compound	space group	system	method	cleavage energy [J m-2]
monoclinic TaMoS$_4$	C2/m, #12	2D form, 1L	PBE+D3(BJ)	0.55
monoclinic HfZrSe$_4$	C2/m, #12	2D form, 1L	PBE+D3(BJ)	0.44
hexagonal In$_2$TeSe	P6$_3$mc, #186	2D form, 1L	LDA	0.16
W2S3Se	Pm	sheet, 1 layer	PBE+D3(BJ)	0.56